First-principles data

According to r²SCAN, MoGeAs [No. 12] has a mean atomic volume of 16.9 Å^3/atom.
At the r2SCAN+rVV10 level, CuGe₂As₃ [No. 9] shows a mean atomic volume of 21.7 Å^3/atom.